Simulation summary

At the r2SCAN on HSE06 geometries level, Li incorporated on the Ga sublattice (LiGa) in wurtzite GaN (charge 0, spin 1, about Cs symmetry, nucleus: Ga with 4 N at 1.92 to 1.94 Å, 1.94 Å from the atom with the most spin, mean of 3 alike) (remark: the isotropic part lacks core polarization; in a test radical the isotropic part was over 25% off the all-electron value) shows an isotropic hf interaction constant a of ⁶⁹Ga of -50.4 MHz and an axial hyperfine coupling constant b of ⁶⁹Ga (with A∥ = a + 2b) of 0.81 MHz.
At the r2SCAN on HSE06 geometries level, a Ga monovacancy (VGa) in beta-Ga2O3 (charge -2, spin 1/2, on the Ga site with 4 O at a mean 1.84 Å, about Cs symmetry, nucleus: Ga with 4 O at 1.82 to 1.87 Å, 3.26 Å from the atom with the most spin, mean of 2 alike) (remark: the state is in doubt; the isotropic part lacks core polarization; in a test radical the isotropic part was over 25% off the all-electron value) shows an isotropic hf interaction constant a of ⁶⁹Ga of -3.73 MHz and an axial hyperfine coupling constant b of ⁶⁹Ga (with A∥ = a + 2b) of 0.41 MHz.
At the DD-PBE0 on HSE06 geometries level, Ir incorporated on the Ga sublattice (IrGa) in Ga1 In1 O4 Zn1 (P2/m, no. 10) (Ga and Zn ordered in rows, charge +1, spin 1/2, about Cs symmetry, nucleus: Ga with 5 O at 1.85 to 2.20 Å, 3.43 Å from the atom with the most spin, mean of 2 alike) (remark: the isotropic part lacks core polarization) shows an isotropic hf interaction constant a of ⁶⁹Ga of 93.5 MHz and an axial hyperfine coupling constant b of ⁶⁹Ga (with A∥ = a + 2b) of 6.13 MHz.
At the PBEsol on HSE06 geometries level, a Ga-on-As antisite (GaAs) in cubic GaAs (charge -1, spin 1/2, about C3v symmetry, nucleus: Ga with 4 As at 2.46 Å, 6.23 Å from the atom with the most spin, mean of 3 alike) (remark: the isotropic part lacks core polarization) shows an isotropic hf interaction constant a of ⁶⁹Ga of 35.6 MHz and an axial hyperfine coupling constant b of ⁶⁹Ga (with A∥ = a + 2b) of 5.37 MHz.
At the HSE06 level, a P monovacancy (VP) in cubic GaP (charge +2, spin 1/2, about C3v symmetry, nucleus: Ga with 3 P at 2.31 Å, 4.32 Å from the atom with the most spin) (remark: this charge is never the stable one; the isotropic part lacks core polarization) shows an isotropic hf interaction constant a of ⁶⁹Ga of 35.0 MHz and an axial hyperfine coupling constant b of ⁶⁹Ga (with A∥ = a + 2b) of 23.5 MHz.